| compound | case | method | remark | work function [eV] |
|---|---|---|---|---|
| TiSn2S3Se3 | sheet, +1% uniaxial strain along a shortest lattice vector, other dimensions held | WC | doubtful | 6.0 |
| CoMoS2Se2 | 2D sheet, uniaxially strained in-plane by +3%, normal to a shortest lattice vector, remaining dimensions unchanged | DFT-PBEsol | - | 5.0 |
| lutetium lanthanum telluride LuLaTe6 | 2D sheet, +1.5% in-plane biaxial strain | vdW-DF-C09 | - | 5.3 |
| hafnium tantalum selenide HfTaSe4 | 2D sheet, -1% in-plane biaxial strain | DFT (LDA) | - | 5.1 |
| NbW3O8 | sheet | DFT-PBEsol | - | 7.0 |
| tantalum molybdenum telluride TaMoTe4 | 2D sheet | DFT-PBE | - | 4.8 |
| ferrous bromide (FeBr2) | 2D sheet, +4% in-plane biaxial strain | DFT-PBE | - | 5.3 |
| MoVS3Te | 2D sheet, +1.2% in-plane biaxial strain | DFT-PBEsol | doubtful | 5.9 |
| gallium(III) antimonide (GaSb) | 2D sheet | DFT-PBE | doubtful | 5.0 |
| lanthanum zirconium bromide LaZrBr2 | 2D sheet, +1.2% in-plane biaxial strain | DFT-PBEsol | doubtful | 4.3 |
| FeTaSe4 | sheet | DFT-PBEsol | - | 4.8 |
| tantalum tungsten sulfide TaWS4 | 2D sheet, -3% in-plane biaxial strain | DFT-PBEsol | - | 5.8 |
| iridium dioxide (IrO2) | 2D sheet, +1% in-plane biaxial strain | DFT-PBEsol | - | 6.3 |
| TaS2 | sheet | DFT-PBEsol | - | 6.0 |
| TiSe2 | sheet, on the lattice of GeSe2 | rev-vdW-DF2 | - | 5.5 |
| titanium(IV) sulfide (TiS2) | 2D sheet | DFT (LDA) | doubtful | 5.9 |
| TiSSe | 2D sheet, uniaxial strain of -1.5% in the sheet plane, transverse to the shortest primitive vector | RPBE | - | 5.3 |
| NbSSe | sheet | rSCAN | doubtful | 6.1 |
| copper bismuth sulfide CuBi2S4 | 2D sheet, at the lattice parameters of MnBi2S4 | DFT-PBEsol | - | 5.8 |
| GeBiSbSe4 | 2D sheet | AM05 | doubtful | 5.6 |
| germanium(IV) selenide (GeSe2) | 2D sheet, at the lattice parameters of TiSe2 | DFT (LDA) | - | 5.4 |
| Hf4S4Te3Se | 2D sheet | DFT-PBEsol | - | 4.7 |
| HfNbS4 | sheet, +2% biaxial strain in its plane | DFT-PBEsol | - | 5.4 |
| Al2TeI2 | 2D sheet | PW91 | - | 3.9 |
| niobium tungsten sulfide NbWS4 | 2D sheet | DFT-PBEsol | - | 6.0 |
| In4SSe3Te2 | sheet | DFT-PBEsol | - | 5.4 |
| niobium(IV) oxide (NbO2) | 2D sheet | DFT (LDA) | - | 7.3 |
| WReO6 | sheet | DFT (LDA) | doubtful | 7.0 |
| tantalum tin sulfide TaSnS4 | 2D sheet | DFT-PBEsol | - | 5.5 |
| nickel monoxide (NiO) | 2D sheet | DFT-PBEsol | - | 5.0 |
| titanium(III) oxybromide (TiOBr) | 2D sheet | DFT-r2SCAN | - | 4.8 |
| TaSbBr | sheet, on the lattice of TaAsBr | rVV10 | doubtful | 3.7 |